Simulation summary

Formula	Space group	Method	E_f [eV atom⁻¹]	experiment
KLiO	P4/nmm	r²SCAN	-1.56	-
fluorite-type Al2Au	-	revTPSS	-0.34	formation enthalpy = -30.2 kcal/mol (298 K)